Calculated properties

We ran r2SCAN+rVV10 on I4/mmm SrO2(001) on Fm-3m PbTe(100) and found that its separation work is 0.398 J/m2, its minimum distance across the interface d_min is 2.92 angstrom and its interface dipole Δ is -0.375 eV. We ran r2SCAN+rVV10 on Nb₃Au(100) deposited on CaMnO₃(010) (remark: this method failed a lab check: work of separation) and found that its separation work is 5.70 J/m2. When P-4m2 AlInAs2(100) [zincblende (110)] on Fm-3m PbF2(110) is calculated with r2SCAN+rVV10, the separation work is 1.39 J/m2, the minimum distance across the interface d_min is 1.73 angstrom and the interface dipole Δ is 1.63 eV. We ran r2SCAN+rVV10 on Pnma Cd2GeAs4(001) on Fm-3m Rb2TeCl6(100) and found that its separation work is 0.342 J/m2, its minimum distance across the interface d_min is 2.93 angstrom and its interface dipole Δ is 1.53 eV. When Fm-3m TaN(100) on P63/mmc BaAgSb(10-10) is calculated with r2SCAN+rVV10 (remark: this method failed a lab check: work of separation), the separation work is 0.731 J/m2. When P63/mmc Ti2AlC(0001) on Fm-3m TaN(100) is calculated with r2SCAN+rVV10, the separation work is 3.96 J/m2, the minimum distance across the interface d_min is 2.08 angstrom and the contact potential difference Φ(Ti₂AlC) − Φ(TaN) is 1.72 eV. When Zr₂InN(0001) deposited on InTe(111) is calculated with r2SCAN+rVV10, the separation work is 2.62 J/m2, the minimum distance across the interface d_min is 2.79 angstrom and the contact potential difference Φ(Zr₂InN) − Φ(InTe) is -0.436 eV. We ran r2SCAN+rVV10 on TeO₂(101) deposited on SnO₂(110) and found that its separation work is 0.848 J/m2, its minimum distance across the interface d_min is 2.03 angstrom and its interface dipole Δ is -0.962 eV.